Calculated properties

[r2SCAN + Landauer transport] bcc-W Σ5 (001) twist grain boundary containing Si, substitutional solute on the W site, 1.99 atoms nm⁻² (remark: this method missed its lab check on pure metals' clean boundaries; may not be converged): increase in resistance-area product over the clean boundary = -0.36 fΩ m², specific resistance = 1.65 fΩ m², 1 − T̄ (T̄ = mean electron transmission probability) = 59.4 %, specific Landauer conductance (per unit area) = 0.3589 ×10¹⁵ S/m²
[r2SCAN + Landauer transport] Mg solute at the Σ9 (221)[1-10] STGB in fcc Ir, substitutional solute on the Ir site, 4.51 atoms nm⁻² (remark: this method missed its lab check on pure metals' clean boundaries; may not be converged): increase in resistance-area product over the clean boundary = 0.334 fΩ m², specific resistance = 0.968 fΩ m², 1 − T̄ (T̄ = mean electron transmission probability) = 65.5 %, specific Landauer conductance (per unit area) = 0.6760 ×10¹⁵ S/m²
[LAK + Landauer transport] boron at the symmetric [1-10] tilt boundary Σ3 (112) of fcc copper, interstitial dopant, areal concentration 1.6×10¹⁸ m⁻² (remark: the same calculation in r2SCAN missed its lab check on pure metals' clean boundaries; may not be converged): increase in resistance-area product over the clean boundary = 0.124 fΩ m², specific resistance = 0.233 fΩ m², 1 − T̄ (T̄ = mean electron transmission probability) = 20.8 %, specific Landauer conductance (per unit area) = 0.8905 ×10¹⁵ S/m²